Calculated properties

When tetragonal SnRh₂BaSb (No. 107) is calculated with r²SCAN, the total magnetic moment per atom is 0.12 Bohr magnetons per atom.
We ran HSE06 on Sr2BiTaO6 (R3) and found that its total magnetic moment per atom is 0.00 Bohr magnetons per atom.